{"compound": "HgS3Se3Zn5", "space_group": "P3m1", "system": "Al incorporated on the Zn sublattice (Al_Zn) (site 5 of 5), x_Al = 20%", "method": "DFT-PBE", "remark": "doubtful", "M_tot per cell [μB]": 0.016, "largest local magnetic moment (spin contribution) [μB]": 0.002}
{"compound": "As4Mo2P4ReW", "space_group": "P1", "method": "DFT-PBE", "remark": "doubtful: it includes the strain energy of another functional's geometry", "mixing energy relative to WMoP2As2 and ReMoP2As2 in the Cm structure [meV atom⁻¹]": -1.630}
{"compound": "AlC2V", "space_group": "P3m1", "method": "DFT-PBE", "compression modulus [GPa]": 163}
{"compound": "Cu5Pt", "space_group": "P-3m1", "method": "DFT-r2SCAN", "electronic density of states near the Fermi level (within about 0.2 eV) [states/eV per atom]": 0.314}